[rev-vdW-DF2] the reaction Ir(cyclo[CH2CHCHCHCHCH])(MeCp)* → Ir(MeCp)* + cyclo[CH2CHCHCHCHCH]* on Ir(211) (remark: an earlier saddle may be higher): Ir-C distance in the transition state (breaking bond) = 3.25 Å, magnitude of the transition state's imaginary frequency (rigid slab) = 104 cm-1, net Bader charge on the adsorbate in the transition state = -0.12 e, zero-point correction to the forward barrier = -0.01 eV